Calculations on a Si–vacancy defect pair (Si_Hf–V_O) in ferroelectric orthorhombic hafnium oxide (charge -3, spin 1/2, on the O site with 3 Hf at a mean 2.10 Å, about C1 symmetry, nucleus: O with 3 Hf at 2.06 to 2.11 Å, 2.93 Å from the atom with the most spin) with hybrid DFT (HSE06) (remark: the electron may be partly the host's own) yield an isotropic ¹⁷O hyperfine coupling a of -15.9 MHz, an axial ¹⁷O hyperfine coupling b (A∥ = a + 2b) of -1.40 MHz, a net spin on the atom (in its Voronoi cell) of 0.022 electrons, a net s spin on the atom (in its PAW sphere) of 0.002 electrons and a net p spin on the atom (in its PAW sphere) of 0.006 electrons.
Calculations on the etch step I(g) → I (on its neighbour Ge), with the surface's Ge-Ge parted (the first reaction of I• near the Ge-Ge back bond of (*Ge)GeI3; once the site has reacted with 2 HI) on Ge(111), with one H on each top Ge atom (1.25 nm² cell) with HSE06-D3(BJ)//r2SCAN+rVV10 with a ωB97M-V cluster correction (remark: not checked against measurements; without the halogen atom's spin-orbit coupling) yield an adsorption energy before reaction (negative if bound) of -0.52 eV.
Calculations on a Ge–vacancy defect pair (Ge_Si–V_Si) in α-quartz silica (lowest-energy configuration for each charge state) with hybrid DFT (HSE06) (remark: depends on the cell's size; not checked against measurements) yield a lowest principal value of the elastic dipole (positive if it expands the crystal) (charge 0) of -21.4 eV, a middle principal value of the elastic dipole (positive if it expands the crystal) (charge 0) of 1.7 eV and a highest principal value of the elastic dipole (positive if it expands the crystal) (charge 0) of 11.8 eV.
Calculations on one impact of a neutral 25 eV Ne atom on Si0.5Ge0.5(100)-(2×1), with one Cl on each dimer atom (incident along the normal, aimed at a point 0.1 Å from the highest Si atom, on a line that passes 0.64 Å from Cl 1.9 Å above the top and 0.10 Å from Si at the top, slab at 0 K) with r2SCAN molecular dynamics (remark: one trajectory, not a mean) yield a greatest recoil energy of any of the slab's Cl atoms of 12.86 eV.
Calculations on an O atom (bonded to N and Si of the surface; accepting an H bond from O) of adsorbed atomic O on β-Si3N4(0001) with 6.0 OH and 6.0 NH per nm² (coverage 0.67 per nm²) with HSE06 ΔSCF on r2SCAN+rVV10 geometries (remark: not checked against measurements; the surface is metastable, as it has a lower form; a bond of the surface opens; less sure, as electrons probably drifted into a level that the hole pulls down) yield a core-level O 1s binding-energy shift (relative to O bonded to 2 H in gaseous H2O) of -1.29 eV.
Calculations on a suspended (100)-oriented film, 2.9 nm in thickness, of purple plague (AuAl₂) [Fm-3m, No. 225] (19 atomic planes thick, aluminum outermost on each side) with DFT (r2SCAN) (remark: not checked against measurements) yield an excess energy over the bulk crystal (0 K, surplus atoms referred to Al metal) of 0.129 eV/atom and an excess energy per nominal surface area (0 K, surplus atoms referred to Al metal) of 1.66 J/m².
Calculations on a wurtzite-phase Al₀.₆₇Sc₀.₃₃N(0001) layer between two molybdenum (110) contacts held at the same potential (8 cation planes thick, ordered alloy with zigzag chains of the rarer cation, bcc Mo strained to fit the film, abrupt single-domain model, with Sc in place of all the outermost cations at its top interface, at the top electrode) with PBEsol on r2SCAN+rVV10 geometries (remark: the same calculation in r2SCAN+rVV10 missed its lab check; carriers spilled into the film in r2SCAN+rVV10, so barriers and fields reflect a pinned band edge, not the interface; includes any change in the interface's bonding) yield a change in the electron barrier on polarization switching (pointing away from the electrode minus toward it) of -2.38 eV.
Calculations on an O atom (bonded to 4 Zn; 3.79 Å from the defect) at an O vacancy (charge +2; the missing O was bonded to 4 Zn; nearest metals Zn at 2.3 Å, Zn at 2.4 Å, Zn at 2.6 Å, Zn at 3.3 Å and Zn at 3.4 Å) in amorphous Ga-Zn oxide (Ga:Zn = 1:5) with DFT (r2SCAN) (remark: not checked against measurements; a learned potential made the glass; without the cell's charged background, about 0.2 eV higher per unit of positive charge; with the core hole its sign may differ) yield an initial-state O 1s binding-energy shift (relative to its element's mean in the defect-free film) of -0.09 eV and an initial-state O 1s binding-energy shift (relative to the same atom without the defect) of -0.09 eV.
With HSE06 on r2SCAN+rVV10 geometries, we obtain for wurtzite Al0.75Sc0.25N with Mg on 8.33% of the cation sites and Ti on 8.33% of the cation sites (stress-free, one quasi-random Al28Sc12Ti4Mg4N48 cell, lowest unconstrained path found for polarization reversal in 48 formula units) a calculated band gap (at the transition state) of 2.4 eV.
With HSE06 (relaxed in HSE06), we obtain for self-trapped holes (a peroxide at charge +2) in amorphous In-Ga oxide (In:Ga = 1:5) (in a few-Å radius around an O site at the VB edge, original nearest neighbors Ga 1.85 Å, Ga 1.90 Å, In 2.23 Å) (remark: a learned potential made the glass; not checked against measurements, and a related check on crystals missed; one site in one model) a transition level below conduction band (+2/0) of 2.30 eV, a transition level below conduction band (+2/+1) of 2.01 eV, a transition level below conduction band (+1/0) of 2.59 eV, a transition level above valence band (+2/0) of 1.02 eV, a transition level above valence band (+2/+1) of 1.32 eV and a transition level above valence band (+1/0) of 0.73 eV.
With HSE06 ΔSCF on r2SCAN geometries, we obtain for an O atom (neighbours Ga at 1.91 Å (which has 5 O), Ga at 1.92 Å (4 O), Zn at 1.97 Å (4 O), Ga at 2.28 Å (5 O); 3.67 Å from the defect) at interstitial H (charge -1; as H on metal; nearest metals Ga at 1.8 Å, Zn at 1.8 Å, Zn at 2.8 Å, In at 2.9 Å and Ga at 3.1 Å) in amorphous In-Ga-Zn-O (In:Ga:Zn = 1:3:2) (remark: not checked against measurements; a learned potential made the glass; usually not the lowest form at this charge; without the cell's charged background, about 0.2 eV higher per unit of positive charge) a core-level O 1s binding-energy shift (relative to its element's mean in the defect-free film) of -0.62 eV.
Calculations on an M-phase (P21/c) Hf₀.₅Zr₀.₅O₂ (-111) film with 6 layers of metal ions and vacuum on both sides (Hf and Zr in alternate planes, with 2 H2O taken up on each face, doped with 2 La for Hf and 1 O vacancy per 44 Å² cell, dopants in the outermost cation layer at the face with the higher vacuum level before doping) with r2SCAN+rVV10 (remark: not checked against measurements; includes a lasting rearrangement of the host; sensitive to the arrangement of H) yield a mean change on doping in the bond vectors of cation layer 1 (counted from the face with the higher vacuum level before doping) of 0.54 Å, a mean change on doping in the bond vectors of cation layer 2 (counted from the face with the higher vacuum level before doping) of 0.10 Å, a mean change on doping in the bond vectors of cation layer 3 (counted from the face with the higher vacuum level before doping) of 0.03 Å, a mean change on doping in the bond vectors of cation layer 4 (counted from the face with the higher vacuum level before doping) of 0.01 Å, a mean change on doping in the bond vectors of cation layer 5 (counted from the face with the higher vacuum level before doping) of 0.01 Å and a mean change on doping in the bond vectors of cation layer 6 (counted from the face with the higher vacuum level before doping) of 0.00 Å.
With DFT (r2SCAN), we obtain for Al on C's site next to N on C's site in C [Fd-3m] (in its lowest form at each charge) a relaxation volume (charge +1, Fermi level at the valence band top) of 9.6 Å³, a relaxation volume (charge +1, Fermi level at the conduction band bottom) of 10.4 Å³, a slope of the formation energy with tensile biaxial strain in the (001) plane (charge +1, Fermi level at the valence band top, minimum over orientations) of -520 meV/%, a slope of the formation energy with tensile biaxial strain in the (001) plane (charge +1, Fermi level at the valence band top, maximum over orientations) of -462 meV/%, a slope of the formation energy with tensile strain under uniaxial stress along [110] (charge +1, Fermi level at the valence band top, minimum over orientations) of -277 meV/% and a slope of the formation energy with tensile strain under uniaxial stress along [110] (charge +1, Fermi level at the valence band top, maximum over orientations) of -211 meV/%.
Calculations on the gas-phase protolysis MoHCp(CO)3 + N2H4 → Mo(NH2NH)Cp(CO)3 + H2 with r2SCAN-D4//ωB97X-D3(BJ) (remark: the same calculation in ωB97M-V missed its lab check on activation energies; part of the path wasn't followed, so the barrier may be higher) yield an activation enthalpy at 298 K (from separated reactants, singlet path) of 213.4 kJ/mol.
Calculations on MoOCl₄* → MoOCl₃* + Cl* on Mo(110) already carrying 14.3 × 10¹⁴ Al adatoms/cm² (1.12 nm² surface supercell) with optB88-vdW//rev-vdW-DF2 (remark: the same calculation in rev-vdW-DF2 missed its lab check on clean surfaces' barriers; it may split as it lands) yield an activation barrier from the adsorbed reactant of 0.21 eV.
With RPBE//rev-vdW-DF2, we obtain for decomposition of surface-bound SiI to I* and Si* on Si-terminated Mo₅Si₃ (110) (remark: an earlier saddle may be higher) an activation barrier from the adsorbed reactant of 0.34 eV.